Simulation summary

According to r2SCAN with semicore states, a Ga atom (bonded to 4 O at 1.81 to 1.99 Å) in a-InGaZnO4 at a low density of 5.24 g/cm³ (quenched sample no. 6, free of defects) (remark: such values missed their lab check; a learned potential made the glass) has a C_Q(⁷¹Ga) of 26.6 MHz.
According to HSE06 on r2SCAN geometries, a Ga atom (bonded to 5 O; 2.52 Å from the defect) at an O vacancy holding two H (charge +2; as one H on metal and a hydroxyl; the missing O was bonded to 3 Ga; nearest metals Ga at 1.8 Å, Ga at 1.9 Å, Ga at 2.2 Å, Ga at 2.8 Å and Ga at 2.9 Å) in Ga2O3 in the amorphous phase (remark: such values missed their lab check; a learned potential made the glass) has a C_Q(⁷¹Ga) of 10.8 MHz.